Simulation summary

ordered WS0.75Se1.25 in P3m1, #156, -3% (0001) biaxial strain by PBE+D3(BJ) → energy relative to the unstrained cell 29.97 meV/atom, mean in-plane stress, positive in tension -8.778 GPa